- a-In–Ga–Zn–O with cation ratio In:Ga:Zn = 4:1:1, In atom (bonded to 5 O at 2.04 to 2.31 Å), no defects, quench #2: r2SCAN with semicore states (remark: such values missed their lab check, which had only other elements; a learned potential made the glass) C_Q (e²qQ/h) of ¹¹⁵In -192 MHz
- amorphous In$_2$O$_3$, In atom (bonded to 5 O; 2.23 Å from the defect) at an O vacancy (charge 0; the missing O was bonded to 4 In; nearest metals In at 1.6 Å, In at 1.8 Å, In at 2.2 Å, In at 2.5 Å and In at 3.6 Å): LAK on r2SCAN geometries (remark: such values missed their lab check, which had only other elements; a learned potential made the glass) C_Q (e²qQ/h) of ¹¹⁵In -155 MHz
- a-In–Ga–Zn–O with cation ratio In:Ga:Zn = 2:1:1, In atom (bonded to 6 O; 3.60 Å from the defect) at interstitial H (charge -1; as H on metal; nearest metals Ga at 1.6 Å, Zn at 2.4 Å, In at 2.7 Å, In at 3.3 Å and In at 3.3 Å): LAK on r2SCAN geometries (remark: such values missed their lab check, which had only other elements; a learned potential made the glass; usually not the lowest form at this charge) C_Q (e²qQ/h) of ¹¹⁵In -167 MHz
- amorphous In-Zn mixed oxide with a molar In-to-Zn ratio of 5:1, In atom (neighbours O at 2.09, 2.13, 2.18, 2.18 and 2.18 Å; H at 1.87 Å; nearest metal In at 3.13 Å; 1.87 Å from the defect) at an O vacancy holding one H (charge -1; as H on metal; the missing O was bonded to 3 In; nearest metals In at 1.9 Å, In at 2.0 Å, In at 2.4 Å, In at 2.7 Å and Zn at 4.0 Å): HSE06 on r2SCAN geometries (remark: such values missed their lab check, which had only other elements; a learned potential made the glass; the structure isn't a minimum in HSE06; it may ionize in a larger cell; metals trap two of the electrons, and in HSE06 such forms are almost never as stable as charge +1) C_Q (e²qQ/h) of ¹¹⁵In 160 MHz, EFG asymmetry parameter η 0.80